tetragonal Co3Pt2Ni2 intermetallic in I4/mmm, tetragonal
functional: DFT (r2SCAN)
density of states within about 0.4 eV of the Fermi level: 0.987 states/eV per atom
spin polarisation near the Fermi level: -68.12 %
largest spin moment on one atom: 2.066 μB

Sn2SbS2I3 in Cmc21, sheet, 1 layer
functional: DFT-LDA
mean electron effective mass: 0.31 electron masses

orthorhombic FePtNi intermetallic in Imm2, orthorhombic, (100) surface, 6.7 Å thick film
functional: EAM (force field)
surface energy: 2.62 J/m²

rhombohedral iron palladium in R-3m, rhombohedral
functional: SevenNet-l3i5 (machine-learned potential)
shear modulus (Hill average): 37.00 GPa
Young's modulus (Hill average): 104.1 GPa
elastic constant C11: 276.7 GPa
elastic constant C12: 172.1 GPa
elastic constant C13: 154.2 GPa
elastic constant C33: 198.1 GPa

rhombohedral magnesium zinc telluride (MgZnTe2) in R3m, rhombohedral
functional: DFT (PBEsol)
calculated widest gap near the Fermi level: 1.296 eV
calculated gap between filled and empty levels: 1.296 eV

MoSi2-type TaNi2, (001) surface, 3.9 Å thick film
functional: PET-OMat-S (machine-learned potential)
surface energy: 2.38 J/m²

hexagonal CoAg intermetallic in P6_3/mmc, hexagonal, (10-10) surface, 4.6 Å thick film
functional: DFT (PBEsol)
density of states within about 0.2 eV of the Fermi level: 1.267 states/eV per atom
spin polarisation near the Fermi level: -73.86 %
largest spin moment on one atom: 1.726 μB

tetragonal zirconium mononitride in I4/mmm, tetragonal, neutral H interstitial defect (H_i), biaxially strained by -0.75% in the (001) plane, supercell of 32 atoms, zirconium-rich
functional: PET-MAD-S 1.6 (machine-learned potential)
formation energy: 1.30 eV

molybdenum(IV) sulfide, S-site P (P_S) in a sheet, x_P = 7.14%
functional: DFT (PBE)
remark: doubtful: the moment doesn't fit the electron count, so bands are partly filled on this k-mesh
net spin moment of the cell: 0.775 μB
largest spin moment on one atom: 0.089 μB

rhombohedral Hf4C3N in R-3m, rhombohedral
functional: PET-OMat-S (machine-learned potential)
volume: 12.3 Å³ per atom

orthorhombic tungsten silicide in Fmmm, orthorhombic
functional: DFT (PBEsol)
density of states within about 0.4 eV of the Fermi level: 0.129 states/eV per atom
Drude plasma energy (mean over directions): 2.793 eV
resistivity times mean free path, ρλ (mean over directions): 46.63 10⁻¹⁶ Ω m²
experiment: WSi2 (I4/mmm): plasma energy 1.8 eV (along c, optical)

rhombohedral ZnGePAs in R3m, rhombohedral, (11-20) surface, 3.9 Å thick film
functional: PBE+D3
ionization potential: 5.37 eV

fcc ruthenium metal, (111) surface, 6.5 Å thick film
functional: CHGNet 0.3.0 (machine-learned potential)
surface energy: 1.73 J/m²

orthorhombic titanium iridium nickel silicide (Ti2IrNiSi2) in Pmn2_1, orthorhombic
functional: DFT (PBEsol)
volume: 13.6 Å³ per atom

MgCdGe2P4 in I-4
functional: PBEsol+D3
formation energy: -0.20 eV per atom

ZrSe2, sheet
functional: DFT (PBEsol)
lattice constant a: 3.743 Å
mean distance to the nearest neighbour: 2.676 Å
height between the outermost atoms: 3.157 Å
mean distance from Zr to its 6 nearest neighbours: 2.676 Å